DFT results

Crystal & Symmetry & Method & Remark & Formation energy [eV/atom] \\
\hline
Ru2AgCu3 & Amm2 & AM05 & doubtful: it includes the strain energy of another functional's geometry & 0.48 \\